Crystal & Symmetry & System & Method & Remark & Defect–defect interaction energy (negative if attractive) [eV] \\
\hline
Au$_{3}$La$_{3}$Ni$_{3}$SbSn$_{5}$ & P1 & closely spaced dopants & PET-OMat-S (machine-learned potential) & - & 0.012 \\
Al$_{6}$As$_{5}$BeP$_{2}$ & C2 & closely spaced dopants & DFT-HSE06 & doubtful: it includes the strain energy of another functional's geometry & 0.028 \\
B$_{2}$C$_{13}$Mo$_{10}$Zr$_{10}$ & P1 & pair arrangement: intermediate & DFT (LDA) & doubtful: it includes the strain energy of another functional's geometry & 0.325 \\
Al$_{8}$FeMn$_{7}$ & Fd$\bar{3}$m & large pair separation & HSE12s & doubtful: it includes the strain energy of another functional's geometry & -0.014 \\
Nb2Si25C27 & Imm2 & close pair & DFT-HSE06 & doubtful: it includes the strain energy of another functional's geometry & -1.018 \\
Mg4Pd9AuP4 & Cm & close pair & optB88-vdW & doubtful: it includes the strain energy of another functional's geometry & 0.710 \\
Au$_{4}$Ba$_{7}$Ca$_{4}$Zr & Fmm2 & closely spaced dopants & DFT-HSE06 & doubtful: it includes the strain energy of another functional's geometry & -0.206 \\
Ge9S9AsSe8 & - & sheet, far pair & DFT-PBEsol & doubtful: the cells may differ in a second way, such as a distortion that only some of them made, so their differences needn't come from the stated change & -0.882 \\
Ca2Hf2Ge2O9Cl & P1 & middle pair & DFT-PBEsol & - & -2.194 \\
Al$_{8}$Nb & C2/m & pair arrangement: intermediate & CHGNet 0.3.0 (machine-learned potential) & doubtful: the cell, or its vacuum, may be too small for this result & 0.343 \\
BiPdPt$_{8}$Sc$_{2}$ & I4/mmm & large pair separation & DFT-HSE06 & doubtful: it includes the strain energy of another functional's geometry & -0.040 \\
C$_{5}$K$_{3}$Pd$_{3}$Rb$_{3}$Si & P31m & closely spaced dopants & optB88-vdW & doubtful: it includes the strain energy of another functional's geometry & -0.563 \\